Calculated properties

## gaseous Co(NH2NH)Cp
PW6B95-D3(BJ)//ωB97X-D3(BJ) results
energy of the quartet relative to the doublet: 22.4 kJ/mol

## gaseous IrBr4
ωB97M-V//PBE0-D3(BJ) results
remark: a ground state's spin is unsure
energy of the quartet relative to the doublet: 9.3 kJ/mol

## gaseous Co(dmap)2, dmap: 1-dimethylamino-2-propoxo
r2SCAN-D4//PBE0-D3(BJ) results
energy of the quartet relative to the doublet: 45.6 kJ/mol

## gaseous Zr(NMe2)
ωB97M-V//PBE0-D3(BJ) results
remark: a ground state's spin is unsure
energy of the quartet relative to the doublet: 31.7 kJ/mol